Simulation summary

Compound & Space group & Case & measured & Functional & Remark & Conduction-band effective mass [mₑ] \\
\hline
Na$_2$SrS$_2$ & P$\bar{3}$m1 & - & - & MS0 & - & 0.32 \\
C14H4S12 & P-1 & -3% biaxial strain in the (001) plane & - & rVV10 & doubtful: the result may have an error that comes from the set-up or the analysis & 2.72 \\
TiSn$_4$S$_4$Se$_6$ & P3m1 & - & - & r2SCAN+D3(BJ) & doubtful & 0.93 \\
C$_4$H$_{12}$Br$_4$FeP & F$\bar{4}$3m & at 0.5 GPa & - & HISS & doubtful & 1.99 \\
C4H12I4N2 & P-1 & at 3 GPa & - & HLE17 & doubtful & 1.85 \\
BePbSTe & I$\bar{4}$m2 & - & - & DFT-PBEsol & - & 0.40 \\
nitrogen(IV) oxide (NO$_2$) & P2$_1$/c & - & - & r2SCAN+D3(BJ) & doubtful & 4.19 \\
PdGeO$_3$ & C2/m & - & - & rev-vdW-DF2 & - & 1.38 \\
SnCaSb$_2$O$_8$ & C2/m & same cell size and shape as SrSnSb$_2$O$_8$ & - & DFT-r2SCAN & - & 0.36 \\
Lu2YAlO6 & R-3 & on the lattice of La2YAlO6 & - & DFT-PBEsol & - & 0.43 \\
Ga$_2$CaSr$_2$P$_4$ & P1 & under uniaxial strain of +1.5% in the [100] direction, other dimensions fixed & - & DFT-r2SCAN & - & 0.43 \\
Nb$_2$GaAlO$_8$ & Cm & uniaxial strain ε = +0.5% along [001] & - & DFT-r2SCAN & doubtful & 1.45 \\
Mg2CdI6 & C2/m & - & - & TASK & - & 1.38 \\
rutile tin(IV) oxide & - & - & electron mass 0.3 m_e (density-of-states) & DFT-HSE06 & - & 0.23 \\
Sn$_3$As$_4$ & P$\bar{4}$3m & - & - & DFT-PBEsol & - & 0.16 \\
strontium monoxide (SrO) & P6$_3$/mmc & +1% (11$\bar{2}$0) biaxial strain & unstrained SrO (Fm-3m): electron mass 0.77 m_e (polaron, Hall mobility) & DFT-PBEsol & doubtful & 0.69 \\